First-principles data

| Compound | Symmetry | Functional | Maximum electromechanical coupling coefficient k_t² [%] | Largest d_33 over all crystal orientations [pC/N] | Maximum longitudinal piezoelectric constant e_33 [C/m²] | Largest g_33 over all crystal orientations [mV m/N] | Piezoelectric d coefficient for hydrostatic loading [pC/N] | Maximum shear piezoelectric coefficient [pC/N] |
|---|---|---|---|---|---|---|---|---|
| hexagonal SrCO3 (strontium carbonate) | P63mc | r²SCAN | 8.9 | 8.0 | 0.62 | 131.0 | 9.9 | 5.1 |